First-principles data

In5AlSb3As3 (space group P3m1) by r²SCAN → second-order elastic constant C$_{44}$ 23.35 GPa, Poisson's ratio (Voigt–Reuss–Hill average) 0.284, empirical Vickers hardness estimate 3.912 GPa, speed of sound (longitudinal, polycrystalline) 4.013 km/s, v$_{t}$ (polycrystal) 2.203 km/s, θ$_{D}$ from the mean sound velocity 233.1 K
AlB$_{2}$Ga$_{2}$N$_{5}$ (space group R3m, No. 160) by PET-MAD-S 1.6 (machine-learned potential) → second-order elastic constant C$_{44}$ 120.3 GPa, Poisson's ratio (Voigt–Reuss–Hill average) 0.296, empirical Vickers hardness estimate 17.13 GPa, speed of sound (longitudinal, polycrystalline) 9.061 km/s, v$_{t}$ (polycrystal) 4.874 km/s, θ$_{D}$ from the mean sound velocity 779.6 K
Cl$_{5}$MnRb$_{3}$ (space group I4/mcm, No. 140) by PET-OMat-S (machine-learned potential) → second-order elastic constant C$_{44}$ 8.55 GPa, Poisson's ratio (Voigt–Reuss–Hill average) 0.280, speed of sound (longitudinal, polycrystalline) 2.747 km/s, v$_{t}$ (polycrystal) 1.518 km/s, θ$_{D}$ from the mean sound velocity 157.0 K
LiAgWO4 (space group I-4) by MACE-MPA-0 (machine-learned potential) → second-order elastic constant C$_{44}$ 15.62 GPa, Poisson's ratio (Voigt–Reuss–Hill average) 0.344, speed of sound (longitudinal, polycrystalline) 3.136 km/s, v$_{t}$ (polycrystal) 1.529 km/s, θ$_{D}$ from the mean sound velocity 198.2 K